Computed values

Ag3Pd2 (C2/m) was studied in DFT (PBEsol), where its bulk modulus B_0 equals 150 GPa.
InZrSeS (R3m) was studied in MACE-MPA-0 (machine-learned potential), where its bulk modulus B_0 equals 26 GPa.
Within DFT (PBEsol), A15 AuNb3 is found to have a bulk modulus B_0 of 201 GPa.
Within DFT-LDA, Sn2GeSi (P-6m2) is found to have a bulk modulus B_0 of 61 GPa.
Within MACE-MPA-0 (machine-learned potential), Lu4Si3GeS4 (I-42m) is found to have a bulk modulus B_0 of 109 GPa.
V4Nb3 (I4/mmm) was studied in DFT (PBEsol), where its bulk modulus B_0 equals 186 GPa.
Within MACE-MPA-0 (machine-learned potential), NaAgS (P-6m2) is found to have a bulk modulus B_0 of 36 GPa.
Within DFT (PBEsol), Ti2WZr (Fm-3m) is found to have a bulk modulus B_0 of 147 GPa.
Within PET-OMat-S (machine-learned potential), SnNi6Nb (P4/mmm) is found to have a bulk modulus B_0 of 182 GPa.
Within PET-OMat-S (machine-learned potential), Mo4NbZr (P-3m1) is found to have a bulk modulus B_0 of 197 GPa.
MgZnGe (F-43m) was studied in GAM, where its bulk modulus B_0 equals 41 GPa.
Ti3NbN4 (Pmmm) was studied in GFN1-xTB (tight binding), where its bulk modulus B_0 equals 243 GPa.